Formula  System  Method  Remark  Result
Gd-doped, O-deficient tetragonal Hf0.25Zr0.75O2 (P42/nmc) with Gd on 12.5% of cation sites and compensating vacancies on 3.12% of O sites  fully relaxed, single Zr21Hf7Gd4O62 SQS  HSE06 hybrid DFT  the same calculation in r2SCAN+rVV10 missed its lab check; the tetragonal cell is distorted, and is tetragonal only on average  direction-averaged clamped-strain static permittivity 36.1; smallest principal component of the clamped static dielectric tensor 27.8; intermediate principal value of the clamped static dielectric tensor 35.1; maximum principal static dielectric constant, strain-clamped 45.3
clean (100) surface of TiN  reaction [C6H5N]H* + WF6 → [C6H5N]WF5* + HF at a full inhibitor layer of aniline (bound by aniline → C6H6N* + ½ H2; 4.5 per nm²), less one molecule per cell,, 1.78 nm² supercell, gas pressure 10 Pa  transition-state theory on r²SCAN+rVV10  not checked against measurements; from a constrained structure, not a true saddle; the adsorbed precursor is ionized, so this holds only at about one per cell; the top may be a constrained point on the way into the layer; with estimated vibrations  log10 of the frequency factor for reaction of the adsorbed molecule in s⁻¹ at 400 °C 12.2; log10(k/s⁻¹) from the adsorbed state at 400 °C 8.2
OH-terminated amorphous SiO2 (4.1 OH nm⁻²)  Mo(CO)6 adsorbed on a full inhibitor layer of trimethoxy(propyl)silane (bound by Si(nPr)(OMe)3 + H* → SiC5H13O2* + CH4O; 2.8 per nm²), less one molecule per cell,, cell footprint 1.45 nm²  rev-vdW-DF2//r²SCAN+rVV10  not checked against measurements; one patch of a glass that a learned potential made; the slab has a lower form  molecular adsorption energy (negative if bound) -0.56 eV
amorphous InGaZnO4  reaction In-O + H2O → In-OH + H-O of one molecule with one In-O bond, lowest found in a search over such bonds  PBE0-D3(BJ) on r²SCAN+rVV10 geometries  barely checked against measurements; a learned potential made the glass; probably about 0.2 eV too low, to judge by coupled cluster on molecules; the search is unsure in glasses with a metal; the molecule may have easier ways to react; the attacked bond doesn't fully break  transition state energy E_TS (referenced to the free gas and pristine glass) -0.08 eV